DFT results

At the r²SCAN+rVV10 level, a one-layer AlInS2Se sheet isostructural with α-In2Se3, atomic layers S-Al-Se-In-S counted from the bottom (reversed form, fourfold metal above, in the cell of the polar form with fourfold metal below) (remark: not checked against measurements) shows an Al–S bond length at 6-coordinated Al of 2.41 Å, an Al–Se bond length at 6-coordinated Al of 2.68 Å, an In–S bond length at 4-coordinated In of 2.49 Å and an In–Se bond length at 4-coordinated In of 2.51 Å.